DFT results

[PET-OMAD-S+D3(BJ) (machine-learned potential)] HBr phase III (Cmc21), at 1 GPa: minimum optical phonon frequency ω_min at the Γ point (imaginary modes negative) = 47.49 cm⁻¹
[r²SCAN] AuCu₃O₂ (P2, No. 3): minimum optical phonon frequency ω_min at the Γ point (imaginary modes negative) = 28.72 cm⁻¹
[r²SCAN] PdCu₇ (Fm-3m, No. 225): minimum optical phonon frequency ω_min at the Γ point (imaginary modes negative) = 103.6 cm⁻¹
[MACE-MPA-0 (machine-learned potential)] SiGeO₄ (P1, No. 1), under 6 GPa: minimum optical phonon frequency ω_min at the Γ point (imaginary modes negative) = 74.19 cm⁻¹
[r²SCAN] ZnCdCu₄O₆ (Pmm2, No. 25): minimum optical phonon frequency ω_min at the Γ point (imaginary modes negative) = 67.90 cm⁻¹
[PBEsol] TaNiGe₂ (P4/mmm, No. 123): minimum optical phonon frequency ω_min at the Γ point (imaginary modes negative) = 87.62 cm⁻¹
[r²SCAN] Si₇C (Amm2, No. 38): minimum optical phonon frequency ω_min at the Γ point (imaginary modes negative) = 105.2 cm⁻¹
[r²SCAN] CsCaLaCl6 (P312): minimum optical phonon frequency ω_min at the Γ point (imaginary modes negative) = 29.95 cm⁻¹, mean electronic dielectric constant ε_∞ = 2.373, long-wavelength refractive index n_∞ averaged over polarisation directions = 1.541, Δn (n_e − n_o) = -0.058
[r²SCAN] InGaTe (P3m1): minimum optical phonon frequency ω_min at the Γ point (imaginary modes negative) = 65.71 cm⁻¹
[PET-OMat-S (machine-learned potential)] Mg₃TiRh₄ (P4/mmm, No. 123): minimum optical phonon frequency ω_min at the Γ point (imaginary modes negative) = 114.6 cm⁻¹
[r²SCAN] V₂Ni₄Al₃Ga₃ (I4/mmm, No. 139): minimum optical phonon frequency ω_min at the Γ point (imaginary modes negative) = 119.0 cm⁻¹
[SevenNet-0 (machine-learned potential)] ZnTiF₆ (Fm-3m, No. 225): minimum optical phonon frequency ω_min at the Γ point (imaginary modes negative) = -34.79 cm⁻¹